Computed values

compound & system & functional & remark & result \\
\hline
one niobium atom on an unsupported 1H-WSe$_2$ monolayer with two neighbouring columns of selenium removed & transition-state structure for through-plane migration across the sheet & r²SCAN+rVV10 & - & distance from the sheet's mid-plane 0.87 Å; Bader charge of Nb 0.82 e; Hirshfeld moment of Nb 0.27 μB; net spin moment 1 μB; shortest Nb-W distance 2.51 Å; shortest Nb-Se distance 2.74 Å \\
one Ne atom on free-standing graphene with a single C vacancy & in its physisorption well & r²SCAN+rVV10 & - & distance from the sheet's mid-plane 2.94 Å; lateral distance from the defect's centre 0.46 Å; Bader charge of Ne -0.01 e; shortest distance from the guest Ne to the sheet's C 3.17 Å; largest displacement of an atom of the sheet 0.01 Å; net spin moment 2 μB \\
one Sc atom on free-standing monolayer 1H-WSe2 with two neighbouring empty Se columns & at its deepest site & r²SCAN+rVV10 & - & distance from the sheet's mid-plane 2.04 Å; Bader charge of Sc 1.54 e; Hirshfeld moment of Sc 0.06 μB; net spin moment 1 μB; shortest Sc-Se distance 2.58 Å; shortest Sc-W distance 2.79 Å \\
one B guest atom on free-standing monolayer 1H-WS$_2$ with a top-and-bottom pair of V_S (closest possible) & at the TS for diffusion through the layer & r²SCAN+rVV10 & bonds of the sheet break open & distance from the sheet's mid-plane 0.01 Å; Bader charge of B -0.69 e; magnetic moment in the PAW sphere of B 0.04 μB; shortest distance from the guest B to the sheet's W 1.98 Å; largest displacement of an atom of the sheet 0.39 Å; deformation energy of the sheet 2.18 eV \\